DFT results

According to B3LYP-D4/C-PCM, the second transition state in the aqueous cleavage of the Ge-O bond of Ge(OH)3-OSiH3 (a cluster model of SiGe's oxide) by F⁻ (6 further explicit waters, etchant at 1 mol/L, associative path; at this point: Ge-O breaks) has a Ge-O distance (bond to the leaving group) of 2.718 Å and a magnitude of the imaginary frequency of 98 cm-1.
According to B3LYP-D4/C-PCM, the second TS in the Ge-O bond-breaking reaction of the GeO2 model cluster Ge(OH)3-OGe(OH)3 with OH⁻(aq) (6 further explicit waters, etchant at 1 mol/L, associative path; at this point: Ge-O breaks) has a Ge-O distance (bond to the leaving group) of 2.601 Å and a magnitude of the imaginary frequency of 79 cm-1.